Simulation summary

PBE0-D3(BJ) on r²SCAN+rVV10 geometries gives one Ar atom in Si42C10O64 model of amorphous silicon oxycarbide containing 9 at.% carbon and no hydrogen (remark: not checked against measurements; the glass is a bond-switching model; in some cells the top is approximate, as no saddle converged) a barrier to permeation (highest point of the easiest path through the glass, relative to the free gas, median over 5 cells) of 0.90 eV and a barrier to diffusion (highest point of the easiest path through the glass, relative to the lowest site, median over 5 cells) of 1.16 eV.
r²SCAN predicts that the Al-rich antiphase boundary on (1 0 0) with displacement vector 1/2[1 -1 0] in L12 Al3Lu (remark: not checked against measurements) has an antiphase boundary energy (at the chemical potential of elemental Al) of 0.401 J/m².
LAK on r²SCAN geometries predicts that a Zn atom (bonded to 4 O; 2.26 Å from the defect) at an O vacancy holding one H (charge -1; as H on metal; the missing O was bonded to 1 In, 1 Ga and 2 Zn; nearest metals Zn at 1.7 Å, Ga at 2.0 Å, Zn at 2.3 Å, In at 2.5 Å and Zn at 3.2 Å) in amorphous InGaZnO4 of low density (4.75 g/cm³) (remark: such values missed their lab check; a learned potential made the glass; it may ionize in a larger cell; metals trap two of the electrons, and in HSE06 such forms are almost never as stable as charge +1) has a quadrupole coupling C_Q of ⁶⁷Zn of 21.0 MHz.
HSE06 (relaxed in HSE06) predicts that nitrogen substituting for oxygen in amorphous indium gallium zinc oxide (In:Ga:Zn = 1:2:1) (where the host O had bonds of 1.86 Å to Ga and 2.06 and 2.16 Å to In, Fermi level at the bottom of the conduction band, with respect to 1/2 N2 and 1/2 O2) (remark: a learned potential made the glass; not checked against measurements, and a related check on crystals missed; one site in one model; may include the glass's own relaxation) has a formation energy (charge +1) of 5.75 eV, a formation energy (charge 0) of 4.65 eV and a formation energy (charge -1) of 3.85 eV.
rev-vdW-DF2 predicts that an ordered monolayer of the thiol C8H18S (R-SH → RS* + ½ H2, R = octyl) on pristine (110) facet of Mo (remark: this kind of calculation missed its lab check) has a packing density with the lowest energy per molecule (out of 3.58, 4.09 and 4.77) of 3.58 molecules/nm².
RPA on r²SCAN's orbitals predicts that an interstitial Cu atom in densified a-SiO2 (charge: +1, configurational average over supercells) (remark: not checked against measurements; the glass is a bond-switching model; from 1 of 2 cells) has a change from r2SCAN in the barrier to migrate 10 Å from its lowest site of -0.10 eV.
DD-PBE0 on HSE06 geometries predicts that interstitial N in monoclinic ZrO2 [P21/c] (charge 0, spin 1/2, about C1 symmetry, nucleus: Zr with 7 O at 2.10 to 2.32 Å and 1 N at 2.20 Å, 2.2 Å from the atom with the most spin) (remark: this charge is never the stable one; the isotropic part lacks core polarization) has an axial ⁹¹Zr hyperfine coupling b (A∥ = a + 2b) of -0.86 MHz.
PBEsol on r²SCAN+rVV10 geometries gives a ferroelectric o-phase (Pca21) Hf0.5Zr0.5O2 (001) layer between two grounded Mo (110) contacts (tFE = 10 cation layers, cation-ordered, Mo (bcc) strained to the FE, abrupt interfaces, single domain, P referenced to Fm-3m fluorite) (remark: not checked against measurements) an out-of-plane electric field in the film (negative if it opposes the polarization) of -0.8 MV/cm.
DD-r²SCAN gives a Tc-for-Si substitution in 4H-silicon carbide (energetically preferred configuration in each charge state) (remark: not checked against measurements) a lowest principal value of the elastic dipole (positive if it expands the crystal) (charge 0) of 6.6 eV, a middle principal value of the elastic dipole (positive if it expands the crystal) (charge 0) of 9.1 eV and a highest principal value of the elastic dipole (positive if it expands the crystal) (charge 0) of 11.7 eV.
HSE06 predicts that Tc in an interstitial position in diamond cubic silicon [Fd-3m, no. 227] (charge 0, spin 1/2, about D2d symmetry, nucleus: Si with 4 Si at 2.36 Å, 5.93 Å from the atom with the most spin, mean of 8 alike) (remark: sensitive to the k-mesh; the isotropic part lacks core polarization) has an isotropic ²⁹Si hyperfine coupling a of -7.66 MHz and an axial ²⁹Si hyperfine coupling b (A∥ = a + 2b) of -0.53 MHz.
transition-state theory on RPBE//r²SCAN+rVV10 predicts that the reaction GeCl2(g) + Cl* → GeCl3* (insertion in a surface bond) at a surface Ge atom next to Si on chlorine-terminated Si(001)-2×1 surface (slab area 2.36 nm² per cell) (remark: not checked against measurements) has a log10 of the rate of crossing the barrier in s⁻¹ (from the gas at 1 Torr, per free site, 400 °C) of -9.1, a log10 of the rate of crossing the barrier in s⁻¹ (from the gas at 1 Torr, per free site, 600 °C) of -6.7, a log10 of the rate of crossing the barrier in s⁻¹ (from the gas at 1 Torr, per free site, 800 °C) of -5.2 and a log10 of the rate of crossing the barrier in s⁻¹ (from the gas at 1 Torr, per free site, 1000 °C) of -4.1.
r²SCAN+rVV10 predicts that polar orthorhombic HfO2 (space group Pca2₁) ((011) film, biaxial strain ε = -3%, uniform switching, oxygen passing through the cation planes via the Pbcm structure) has a mean travel of the anions relative to the cations of 0.654 Å and an effective charge of an anion over its travel of -2.01 e.